First-principles data

gaseous Mn(thd)2 (thd: 2,2,6,6-tetramethyl-3,5-heptanedionato) was studied in PBE0-D3(BJ), where its energy of the quartet relative to the sextet equals 85.7 kJ/mol.

gaseous Fe(OAc)3 was studied in PBE0-D3(BJ), where its energy of the quartet relative to the sextet equals 84.8 kJ/mol and its energy of the doublet relative to the sextet equals 84.8 kJ/mol.